Computed values

HSEsol gives In4Ga2P3As3 (P-4m2) a computed widest gap in the density of states around E_F of 0.941 eV and a computed electronic gap between occupied and empty levels of 0.941 eV. r2SCAN+D3(BJ) gives Ag₂BC₁₁F₁₀ (Cm) (far configuration) (remark: doubtful) a computed widest gap in the density of states around E_F of 2.276 eV and a computed electronic gap between occupied and empty levels of 0.729 eV. HSE06 hybrid DFT predicts that a cobalt atom occupying an iron lattice site (CoFe) in AlFeRuTa (F-43m) (1/8 substitution) (remark: doubtful) has a computed widest gap in the density of states around E_F of 0.406 eV. M06-SX gives an antimony atom occupying an arsenic lattice site (SbAs) (site 3 of 6) in Ga₇InP₂As₆ (Cm) (1/12 substitution) a computed widest gap in the density of states around E_F of 1.213 eV and a computed electronic gap between occupied and empty levels of 1.213 eV.